Computed values

Task: estimate the r2SCAN result for Ti3VFe2 (P4/mmm).
Answer: main component Vzz of the EFG tensor at V 3.77 ×10²¹ V/m², asymmetry parameter of the electric field gradient at V 0.00, absolute value of the nuclear quadrupole coupling constant of vanadium 4.74 MHz, highest nuclear quadrupole resonance frequency of vanadium 1.02 MHz, main component Vzz of the EFG tensor at Fe -1.73 ×10²¹ V/m² and asymmetry parameter of the electric field gradient at Fe 0.00

Task: estimate the r2SCAN result for orthorhombic Ni₅Rh₆Pt (Cmmm, orthorhombic).
Answer: main component Vzz of the EFG tensor at Pt -5.82 ×10²¹ V/m² and asymmetry parameter of the electric field gradient at Pt 0.89